Q: What does r²SCAN+DMFT at 600 K with a fixed double counting, paramagnetic give for Ni7AlAs2 [I4/mmm]?
A: The energy gap from paramagnetic DMFT is 0.0 eV, the mass renormalisation factor within DMFT is 1.33, the Sommerfeld parameter γ per f.u. in dynamical mean-field theory (DMFT) is 11.4 mJ/(mol K²), the max. local √⟨m_z²⟩ (DMFT) is 0.98 Bohr magnetons and the max. long-lived local moment mz (DMFT, PM phase) is 0.06 Bohr magnetons.

Task: estimate the DFT (r2SCAN) result for cubic Hf4CoAg [No. 216].
Answer: shear modulus μ 46 GPa and Young modulus 124 GPa

Q: What does r²SCAN+DMFT at 600 K with a fixed double counting give for inverse Heusler Fe2CoGa?
A: The smaller of the magnetic-ion shares of the valence and conduction band edge states in DMFT, taken as 0 when no gap exists or a wide band sets it is 0.00 % and the DMFT average long-lived local moment per Fe atom is 1.76 Bohr magnetons.

Task: estimate the PBEsol+DMFT at 600 K with a fixed double counting result for L12 CoNi3 [Pm-3m] (double counting: fixed, bands: pbesol, kelvin: 600).
Answer: smaller of the magnetic-ion shares of the valence and conduction band edge states in DMFT, taken as 0 when no gap exists or a wide band sets it 0.00 %

Q: What does DFT (r2SCAN) give for Ho3Fe2Ge4 [C2/m]?
A: The mass per unit volume is 8.72 g/cc, the signed distance to the hull of all other phases (positive above) is 35 meV atom⁻¹ and the DOS at the Fermi level is 0.44 per eV per atom.

Task: estimate the DFT (r2SCAN) result for thortveitite-type cadmium diarsenate [No. 12].
Answer: shear modulus μ 36 GPa and Young modulus 96 GPa

Task: estimate the DFT (r2SCAN) result for arsenopyrite-type FeSbS.
Answer: relative mass loss Δm/m0 for the first S removal step 15.3 %

Q: What does DFT (r2SCAN) give for antiperovskite Co3SnC [No. 221] (remark: not an altermagnet)?
A: The degree of spin polarisation of a current flowing in the best direction is 0.00 %, the maximum altermagnetic spin splitting is 0.00 eV and the mean altermagnetic band splitting is 0.000 eV.

Q: What does r²SCAN+DMFT at 600 K give for monoclinic HfTa3N6 [No. 11]?
A: The smaller of the magnetic-ion shares of the valence and conduction band edge states in DMFT, taken as 0 when no gap exists or a wide band sets it is 0.00 %.

Task: estimate the DFT (r2SCAN) result for orthorhombic Y3Pt [No. 62].
Answer: site magnetic moment (max.) 0.06 Bohr magnetons, Js 0.06 T, abs((N_↑ − N_↓)/(N_↑ + N_↓)) at EF 15 % and E(lowest non-FM order) − E(FM) 8 meV per magnetic atom

Task: estimate the DFT (r2SCAN) result for tetragonal Cu9Fe9S16 [No. 111].
Answer: mass per unit volume 4.44 g/cc, signed distance to the hull of all other phases (positive above) 32 meV atom⁻¹, E_coh per atom 4.14 eV per atom and DOS at the Fermi level 0.27 per eV per atom
In experiments on it, the density is 4.36 g/cm³ (mooihoekite, measured specific gravity).

Q: What does PBEsol+DMFT at 600 K with J = 0.1 eV, paramagnetic give for tetragonal Mg2VO4 [No. 141] (j: 0.1, double counting: following, bands: pbesol, kelvin: 600)?
A: The energy gap from paramagnetic DMFT is 1.0 eV, the max. long-lived local moment mz (DMFT, PM phase) is 0.90 Bohr magnetons and the max. local √⟨m_z²⟩ (DMFT) is 1.45 Bohr magnetons.

Q: What does optB86b-vdW give for tetragonal HfCu [No. 129]?
A: The hafnium d-projected DOS at the Fermi energy is 0.74 per eV per Hf atom.

Task: estimate the G0W0@r²SCAN result for hexagonal K2HfO3 [No. 193].
Answer: calculated Eg,dir − Eg (G0W0, no excitonic effects) 0.00 eV

Task: estimate the hybrid DFT (HSE06) result for orthorhombic CaLaCr2O6 [No. 31].
Answer: B (HSE06) 197 GPa, shear modulus (HSE06) 84 GPa and HSE06 Young's modulus 221 GPa

Task: estimate the r²SCAN+D4 result for the (11-1) surface of C6N4 [P21/c].
Answer: surface formation energy 0.14 J/m2

Task: estimate the DFT (r2SCAN) result for a (0001)-oriented surface of hexagonal ZrCuGa [No. 194].
Answer: surface formation energy 1.85 J/m2

Q: What does DFT (r2SCAN) give for hexagonal Hf3GeC2 [No. 194]?
A: The atomic volume is 14.7 Å³ per atom.

Q: What does DFT (r2SCAN) give for tetragonal CaSnN2 [No. 115] (no spin)?
A: The atomic volume is 16.5 Å³ per atom.

Q: What does r²SCAN+rVV10 give for triclinic Ba3Br4Cl2 [No. 1]?
A: The shear modulus μ is 15 GPa and the Young modulus is 39 GPa.

Q: What does DFT (r2SCAN) give for triclinic TiV5 [No. 2]?
A: The B0 is 143 GPa.

Task: estimate the DFT (PBEsol) result for Y3RuGe2 [Pnma].
Answer: atomic volume 22.2 Å³ per atom

Task: estimate the DFT (r2SCAN) result for orthorhombic Mn2FeGa [No. 44].
Answer: formation enthalpy -0.12 eV per atom

Q: What does hybrid DFT (HSE06) give for LiNbO2 [P63/mmc]?
A: The calculated lowest direct bandgap is 2.44 eV, the mass per unit volume is 5.81 g/cc and the signed distance to the hull of all other phases (positive above) is -118 meV atom⁻¹.